Compound	Symmetry	Case	Functional	Magnetic moment [μB/atom]	measured
SrBi2Fe2O7	R32	-	PBE+U	0.00	-
CuCa₂B₂O₆	R3̄m	at 12 GPa	PW91	0.09	-
D022 GaMn₃	-	-	LDA	0.35	saturation moment per atom = 0.25 μB (tetragonal D0_22, approximate value)
InZnVO4	P2221	-	PBE+U	0.14	-